DFT results

DFT-PBEsol gives HgZnTe2 [No. 156] (remark: doubtful) a lattice thermal conductivity along the c axis at 300 K of 1.736 W/(m K).
DFT-r2SCAN predicts that AlZn2AuTe4 [No. 121] (remark: doubtful) has a lattice thermal conductivity along the c axis at 300 K of 1.323 W/(m K).
DFT-PBEsol predicts that PbZrO4 [No. 119] (remark: doubtful) has a lattice thermal conductivity along the c axis at 300 K of 2.950 W/(m K).
DFT-PBEsol gives Al2GaB2N5 [No. 160] ((0001) biaxial strain, ε = -2.25%) (remark: doubtful) a lattice thermal conductivity along the c axis at 300 K of 19.68 W/(m K).
DFT-r2SCAN gives Al5InAs3P3 [No. 156] (remark: doubtful) a lattice thermal conductivity along the c axis at 300 K of 9.582 W/(m K).
DFT-PBEsol predicts that Al2In3PAs4 [No. 160] (remark: doubtful: two programs disagree under PBEsol) has a lattice thermal conductivity along the c axis at 300 K of 11.20 W/(m K).
DFT-r2SCAN gives HgCd3Se3Te [No. 156] (remark: doubtful) a lattice thermal conductivity along the c axis at 300 K of 1.021 W/(m K).
DFT-r2SCAN predicts that NaRbTa2S4 [P-3m1] (remark: doubtful: two programs disagree under PBEsol) has a lattice thermal conductivity along the c axis at 300 K of 3.393 W/(m K).
rev-vdW-DF2 predicts that 1T-HfSe2 [P-3m1] (remark: doubtful: two programs disagree under rev-vdW-DF2) has a lattice thermal conductivity along the c axis at 300 K of 2.465 W/(m K).
DFT-r2SCAN gives Ga2Al5P4Bi3 [No. 160] (remark: doubtful; metallic, and in good metals electrons carry most of the heat; the lattice part leaves out scattering by electrons, so may be too high) a lattice thermal conductivity along the c axis at 300 K of 4.207 W/(m K).
DFT-r2SCAN predicts that Al2In3Sb5 [No. 160] (remark: doubtful: two programs disagree under PBEsol) has a lattice thermal conductivity along the c axis at 300 K of 7.950 W/(m K).
DFT-PBEsol gives AlAgSe2 [No. 115] (remark: doubtful) a lattice thermal conductivity along the c axis at 300 K of 1.323 W/(m K).